First-principles data

| Compound | Symmetry | Theory | Result |
|---|---|---|---|
| trigonal Sr3MgSb2O9 | P-3m1 | r2SCAN | magnitude of CQ(Sb) 68.0 MHz; maximum antimony nuclear quadrupole resonance (NQR) frequency 20.4 MHz |
| triclinic C2H7GdO8S | P-1 | r2SCAN+rVV10 | magnitude of CQ(S) 1.71 MHz; maximum sulfur nuclear quadrupole resonance (NQR) frequency 0.964 MHz |
| Hf2ZrAgN | P4/mmm | r2SCAN | magnitude of CQ(Zr) 55.3 MHz; maximum zirconium nuclear quadrupole resonance (NQR) frequency 16.6 MHz; EFG Vzz (Ag) 1.47 ×10²¹ V/m²; electric field gradient asymmetry η at the silver nucleus 0.00; EFG Vzz (N) -0.10 ×10²¹ V/m²; electric field gradient asymmetry η at the nitrogen nucleus 0.00 |
| SrMg2Zn2 | C2/m | r2SCAN | magnitude of CQ(Mg) 6.66 MHz; maximum magnesium nuclear quadrupole resonance (NQR) frequency 1.99 MHz; EFG Vzz (Zn) 5.02 ×10²¹ V/m²; electric field gradient asymmetry η at the zinc nucleus 0.18; magnitude of CQ(Zn) 14.8 MHz; maximum zinc nuclear quadrupole resonance (NQR) frequency 4.42 MHz |
| orthorhombic MgZnPtO4 | Imma | r2SCAN | magnitude of CQ(Zn) 16.7 MHz; maximum zinc nuclear quadrupole resonance (NQR) frequency 4.90 MHz |
| rhombohedral Cs2Cu3SnF12 | R-3m | r2SCAN+U | magnitude of CQ(Cu) 117 MHz; maximum copper nuclear quadrupole resonance (NQR) frequency 58.7 MHz; EFG Vzz (Sn) 2.27 ×10²¹ V/m²; electric field gradient asymmetry η at the tin nucleus 0.02 |
| Mn2TaGe | I4/mmm | r2SCAN | magnitude of CQ(Ta) 1234 MHz; maximum tantalum nuclear quadrupole resonance (NQR) frequency 264 MHz; EFG Vzz (Ge) 12.0 ×10²¹ V/m²; electric field gradient asymmetry η at the germanium nucleus 0.00; magnitude of CQ(Ge) 57.0 MHz; maximum germanium nuclear quadrupole resonance (NQR) frequency 9.50 MHz |
| triclinic CaMg(HAsO4)2·2H2O | P-1 | r2SCAN+rVV10 | magnitude of CQ(Mg) 4.87 MHz; maximum magnesium nuclear quadrupole resonance (NQR) frequency 1.41 MHz |
| Rb2ThF7 | C2/c | r2SCAN | magnitude of CQ(Th) 3073 MHz; maximum thorium nuclear quadrupole resonance (NQR) frequency 837 MHz |
| triclinic CsH2TeCl8 | P-1 | r2SCAN+rVV10 | magnitude of CQ(H) 0.156 MHz; maximum hydrogen nuclear quadrupole resonance (NQR) frequency 0.117 MHz; EFG Vzz (Te) -3.09 ×10²¹ V/m²; electric field gradient asymmetry η at the tellurium nucleus 0.96 |
| tetragonal Cs2HfBrCl5 | I4mm | r2SCAN+rVV10 | magnitude of CQ(Hf) 351 MHz; maximum hafnium nuclear quadrupole resonance (NQR) frequency 75.3 MHz; EFG Vzz (Br) 12.5 ×10²¹ V/m²; electric field gradient asymmetry η at the bromine nucleus 0.00; magnitude of CQ(Br) 93.6 MHz; maximum bromine nuclear quadrupole resonance (NQR) frequency 46.8 MHz |
| tetragonal V2CrNiIr2Al2 | P-4m2 | r2SCAN | magnitude of CQ(Cr) 1.10 MHz; maximum chromium nuclear quadrupole resonance (NQR) frequency 0.548 MHz; EFG Vzz (Ni) -3.86 ×10²¹ V/m²; electric field gradient asymmetry η at the nickel nucleus 0.00; magnitude of CQ(Ni) 15.1 MHz; maximum nickel nuclear quadrupole resonance (NQR) frequency 7.57 MHz |
| monoclinic TiVO4 | C2/m | r2SCAN+U | magnitude of CQ(V) 8.83 MHz; maximum vanadium nuclear quadrupole resonance (NQR) frequency 1.89 MHz |
| monoclinic Sr2Zn(OH)6 | P21/c | r2SCAN | magnitude of CQ(Zn) 24.3 MHz; maximum zinc nuclear quadrupole resonance (NQR) frequency 7.13 MHz |
| monoclinic CsRb2KBr4 | P2/m | r2SCAN+rVV10 | magnitude of CQ(K) 0.449 MHz; maximum potassium nuclear quadrupole resonance (NQR) frequency 0.229 MHz |
| orthorhombic Rb2NaI3 | Immm | r2SCAN+rVV10 | magnitude of CQ(Na) 1.02 MHz; maximum sodium nuclear quadrupole resonance (NQR) frequency 0.540 MHz |
| tetragonal K2LiRuF6 | I4/mmm | r2SCAN | magnitude of CQ(Li) 0.035 MHz; maximum lithium nuclear quadrupole resonance (NQR) frequency 0.017 MHz; EFG Vzz (Ru) -23.6 ×10²¹ V/m²; electric field gradient asymmetry η at the ruthenium nucleus 0.00; magnitude of CQ(Ru) 262 MHz; maximum ruthenium nuclear quadrupole resonance (NQR) frequency 78.7 MHz |
| monoclinic ZnMnF5 | P21/c | r2SCAN+U | magnitude of CQ(Mn) 42.4 MHz; maximum manganese nuclear quadrupole resonance (NQR) frequency 12.6 MHz |
| NiTa2Te2O10 | P-1 | r2SCAN+U | magnitude of CQ(Ta) 1463 MHz; maximum tantalum nuclear quadrupole resonance (NQR) frequency 305 MHz; EFG Vzz (Te) -51.0 ×10²¹ V/m²; electric field gradient asymmetry η at the tellurium nucleus 0.24 |
| tetragonal NbPd2Cu | I4/mmm | r2SCAN | magnitude of CQ(Pd) 18.5 MHz; maximum palladium nuclear quadrupole resonance (NQR) frequency 5.54 MHz; EFG Vzz (Cu) -1.11 ×10²¹ V/m²; electric field gradient asymmetry η at the copper nucleus 0.00; magnitude of CQ(Cu) 5.93 MHz; maximum copper nuclear quadrupole resonance (NQR) frequency 2.96 MHz |
| cubic ordered InSb0.75As0.25 | P-43m | r2SCAN+rVV10 | magnitude of CQ(Sb) 45.5 MHz; maximum antimony nuclear quadrupole resonance (NQR) frequency 13.6 MHz; EFG Vzz (As) 0.00 ×10²¹ V/m² |
| orthorhombic C4H7NO2S | P212121 | r2SCAN+rVV10 | magnitude of CQ(S) 45.2 MHz; maximum sulfur nuclear quadrupole resonance (NQR) frequency 23.9 MHz |
| trigonal Sr6PdZn | P-31c | r2SCAN | magnitude of CQ(Pd) 4.77 MHz; maximum palladium nuclear quadrupole resonance (NQR) frequency 1.43 MHz; EFG Vzz (Zn) 0.22 ×10²¹ V/m²; electric field gradient asymmetry η at the zinc nucleus 0.00; magnitude of CQ(Zn) 0.660 MHz; maximum zinc nuclear quadrupole resonance (NQR) frequency 0.198 MHz |
| ABW-type CsAlSiO4 | - | r2SCAN | magnitude of CQ(Al) 0.772 MHz; maximum aluminum nuclear quadrupole resonance (NQR) frequency 0.225 MHz; EFG Vzz (Si) 0.167 ×10²¹ V/m²; electric field gradient asymmetry η at the silicon nucleus 0.88 |
| rhombohedral CsLi6NbO6 | R-3m | r2SCAN | magnitude of CQ(Li) 0.225 MHz; maximum lithium nuclear quadrupole resonance (NQR) frequency 0.115 MHz; EFG Vzz (Nb) 4.81 ×10²¹ V/m²; electric field gradient asymmetry η at the niobium nucleus 0.00; magnitude of CQ(Nb) 37.2 MHz; maximum niobium nuclear quadrupole resonance (NQR) frequency 6.20 MHz |
| SrMg9Pd2 | I41/amd | r2SCAN | magnitude of CQ(Pd) 33.0 MHz; maximum palladium nuclear quadrupole resonance (NQR) frequency 9.87 MHz |
| ScNiRuIn | Pmmm | r2SCAN | magnitude of CQ(Ni) 4.26 MHz; maximum nickel nuclear quadrupole resonance (NQR) frequency 2.31 MHz; EFG Vzz (Ru) 6.95 ×10²¹ V/m²; electric field gradient asymmetry η at the ruthenium nucleus 0.99; magnitude of CQ(Ru) 77.3 MHz; maximum ruthenium nuclear quadrupole resonance (NQR) frequency 20.5 MHz |
| tetragonal Ti2MnNiRh2Al2 | P-4m2 | r2SCAN | magnitude of CQ(Mn) 8.66 MHz; maximum manganese nuclear quadrupole resonance (NQR) frequency 2.60 MHz; EFG Vzz (Ni) -0.53 ×10²¹ V/m²; electric field gradient asymmetry η at the nickel nucleus 0.00; magnitude of CQ(Ni) 2.07 MHz; maximum nickel nuclear quadrupole resonance (NQR) frequency 1.04 MHz |
| orthorhombic C14H18Br4GeN2 | Cmce | r2SCAN+rVV10 | magnitude of CQ(Ge) 5.45 MHz; maximum germanium nuclear quadrupole resonance (NQR) frequency 0.879 MHz; EFG Vzz (Br) 45.8 ×10²¹ V/m²; electric field gradient asymmetry η at the bromine nucleus 0.07; magnitude of CQ(Br) 342 MHz; maximum bromine nuclear quadrupole resonance (NQR) frequency 171 MHz |
| orthorhombic RbBeAsO4 | Pna21 | r2SCAN | magnitude of CQ(Be) 0.136 MHz; maximum beryllium nuclear quadrupole resonance (NQR) frequency 0.069 MHz; EFG Vzz (As) 1.33 ×10²¹ V/m²; electric field gradient asymmetry η at the arsenic nucleus 0.32; magnitude of CQ(As) 10.0 MHz; maximum arsenic nuclear quadrupole resonance (NQR) frequency 5.09 MHz |
| orthorhombic HfPt2Cu | Pmmn | r2SCAN | magnitude of CQ(Cu) 21.6 MHz; maximum copper nuclear quadrupole resonance (NQR) frequency 10.8 MHz |
| monoclinic BaMnPuSe4 | P21/m | r2SCAN+rVV10 | magnitude of CQ(Mn) 45.9 MHz; maximum manganese nuclear quadrupole resonance (NQR) frequency 13.6 MHz |